Formula & System & Functional & Remark & Leaving-group distance d(Si–N_lg) at the attacked Si [Å] & Si···Cl separation of the attacked centre and the guest molecule's Cl [Å] & Internuclear distance r from the transferred H to the Cl of the attacking molecule [Å] & Distance between the leaving-group nitrogen and the transferring hydrogen [Å] \\
\hline
hydrogenated amorphous silicon carbon nitride (SiCN:H) with 39 at.% H (model composition Si₃₆N₂₂C₂₈H₅₄) & reaction Si-N + HCl → Si-Cl + H-N of one molecule with one Si-N bond, at one 1.79 Å bond picked for a low product and as typical, with the attacked Si bonded to 4 N, and the leaving N to 3 Si at angles of 112° and 127° to the bond, with the molecule beside it, before it reacts & r2SCAN+rVV10 & the glass is a bond-switching model & 1.79 & 3.96 & 1.29 & 5.08 \\